Computed values

Calculations on ScMoAl2 (space group Immm, No. 71) with DFT-r2SCAN yield an interband contribution to ε2 at 0.5 eV of 8.2, an interband contribution to ε2 at 0.75 eV of 11, an interband contribution to ε2 at 1 eV of 13, an interband contribution to ε2 at 1.25 eV of 29, an interband contribution to ε2 at 1.5 eV of 26 and an interband contribution to ε2 at 2 eV of 25.
With r²SCAN+rVV10, we obtain for Ge2SiF8 (space group C2/m, No. 12) a CBM effective mass of 1.10 m_e.
With r²SCAN+U, we obtain for Cu2GaAlO2(AsO4)2 (space group P21, No. 4) a magnitude of the Al quadrupole coupling constant of 3.44 MHz and a position of the highest-frequency peak in the aluminum NQR spectrum of 0.928 MHz.
Calculations on RbBBr3 (space group Pnnm) with r²SCAN+rVV10 yield a 4p-projected electron count per Rb site in the occupied bands of 6.0, an occupied Rb 4p band center relative to the valence band maximum of -9.57 eV, a 2p-projected electron count per B site in the occupied bands of 2.2, a 4p-projected electron count per Br site in the occupied bands of 5.3 and an occupied Br 4p band center relative to the valence band maximum of -1.85 eV.